Within HSE, wz-GaN with a cation-site Y concentration of 16.7% (0 GPa, Ga40Y8N48 quasirandom supercell, single configuration) (remark: not checked against measurements) is found to have a static dielectric constant in the c-plane, strain-clamped of 10.26 and an ε_zz (static, z ∥ c) at constant strain of 12.24. Within r²SCAN, interstitial H in amorphous In-Ga-Zn oxide (In:Ga:Zn = 5:1:6) (charge -1, as a hydroxyl whose O is bonded to Zn at 2.07 Å, Zn at 2.11 Å, In at 2.23 Å, with the next O 1.71 Å from H) (remark: a learned potential made the glass; this method's wavenumbers just missed their lab check) is found to have an O-H stretching mode frequency (harmonic) of 3152 cm^-1, an oxygen–hydrogen bond length of 0.992 angstrom and a Bader charge of H of 0.58 e. vacancy-compensated Sc-doped ZrO2 (monoclinic, P21/c) with 12.5% Sc on cation sites and 3.12% vacancies on O sites (0 GPa, Zr28Sc4O62 quasirandom supercell, single configuration) was studied in r²SCAN (remark: not checked against measurements; the polar phase is strongly distorted), where its total energy relative to the ferroelectric orthorhombic phase (Pca21) equals -44.0 meV per formula unit. Within HSE, a V_Ga-H_i pair in gallium mononitride (charge 0, spin 1, about Cs symmetry, nucleus: Ga with 4 N at 1.89 to 1.98 Å, 4.7 Å from the atom with the most spin) is found to have a ⁶⁹Ga quadrupolar coupling constant C_Q of -20.6 MHz, a nuclear quadrupole coupling asymmetry η of 0.13, a net spin within the atom's Voronoi cell of 0.001 electrons, a s-orbital spin population in the atom's PAW sphere of -0.001 electrons and a d contribution to the site's PAW-sphere spin magnetisation of 0.002 electrons. the gas-phase dissociative electron attachment e⁻ + InH(OMe) → In(OMe)⁻ + H was studied in PBE0-D3(BJ)//ωB97X-D3(BJ) (remark: not checked against measurements), where its thermochemical threshold at 0 K equals 0.64 eV. Within LAK on r2SCAN geometries, an H atom (neighbours Ga at 1.65 Å (which has 3 O), Zn at 1.85 Å (4 O); nearest O at 2.84 and 2.85 Å) at an O vacancy holding one H (charge +1; as H on metal; the missing O was bonded to 2 Ga and 1 Zn; nearest metals Ga at 1.8 Å, Zn at 1.9 Å, Zn at 2.5 Å, Ga at 3.2 Å and Zn at 3.6 Å) in amorphous Ga-Zn oxide (Ga:Zn = 1:2) (remark: such values missed their lab check, which had only other elements; a learned potential made the glass; includes a lasting rearrangement of the glass) is found to have a ²H quadrupolar coupling constant (C_Q) of 0.058 MHz and an asymmetry parameter of the nuclear quadrupole interaction of 0.39. Within HSE, an added F atom (bonded to 1 Al at 1.73 Å and 1 In at 2.30 Å with an angle of 117°; 2.3 Å into the amorphous Al2O3 from the interface) at an O vacancy with added F (charge +1; 2.3 Å into the amorphous Al2O3 from the interface) in a stack of non-crystalline Al2O3 layer over a non-crystalline InGaZnO4 underlayer (remark: one small model of the interface) is found to have a fluorine partial atomic charge (IAO scheme, ground state) of -0.52 e. cyclo[C(CHCH3)CHCHCHCH] adsorbed on Si-terminated CoSi2(111) precovered with 16.1 Si per nm² (lateral cell area: 1.49 nm²) was studied in optB88-vdW//rev-vdW-DF2 (remark: the same calculation in rev-vdW-DF2 missed its lab check on clean surfaces), where its binding energy to the surface (negative if bound) equals -2.08 eV.